First-principles data

With r²SCAN, we obtain for an O vacancy complexed with 2 F near the Al$_{2}$O$_{3}$/Ga-terminated GaAs(001) heterointerface (0.1 Å into the amorphous Al2O3 from interface 1, the upper cation-terminated (001) face of GaAs against Al2O3) (remark: one site in one model; shallow levels aren't counted) a stable charge from the valence band maximum to the conduction band minimum of GaAs of 0.00 e.